Calculations on NiCu2Sb4 [C2/m] with PET-OMat-S (machine-learned potential) (remark: doubtful: the cells may differ in a second way, such as a distortion that only some of them made, so their differences needn't come from the stated change) yield a volume of 20.4 Å³ per atom. Calculations on a neutral Mg-on-Ta antisite (site 2 of 2) in MgZrTa2O8 [P2] (24-atom cell, from the pure elements) with r2SCAN+D3(BJ) yield a defect formation energy of 8.95 eV.